DFT results

With r2SCAN+U+rVV10 shifted to the HSE06 gap, we obtain for KPbVBr6 (P-31c, no. 163) a computed blueshift of the absorption onset from the bandgap of 0.00 eV, an absorption threshold for vertical transitions at α = 10 μm⁻¹ of 2.30 eV, an α at 589 nm (direct transitions only) of 0.00 per μm and a photovoltaic efficiency limit of a 0.5 μm film from direct optical transitions of 15.7 %.